First-principles data

r2SCAN meta-GGA run on In_Al defect near the interface between amorphous Al2O3 and the amorphous InGaZnO4 beneath it, a-Al2O3 side, 4.5 Å from interface 2, site with 5 O nearest neighbors (remark: one site in one model; shallow levels aren't counted) finished: charge state stable throughout the band gap of amorphous InGaZnO4 = 0.00 e
HSE06 hybrid DFT run on a regular Ga atom (as a self-trapping site) near the interface of amorphous SiO2 on amorphous InGaZnO4, 2.0 Å into the amorphous InGaZnO4 from interface 1, at a site bonded to 4 O (remark: one site in one model; shallow levels aren't counted) finished: charge state stable throughout the band gap of amorphous InGaZnO4 = 0.00 e